| compound | symmetry | theory | calculated direct bandgap E$_g$,dir (G0W0 with SOC) [eV] | calculated ΔE$_g$ (direct minus fundamental, SOC-corrected G0W0) [eV] |
|---|---|---|---|---|
| Al4O3(AsO4)2 | P-1 | G0W0@r2SCAN (with r2SCAN's spin-orbit coupling added) | 6.30 | 0.05 |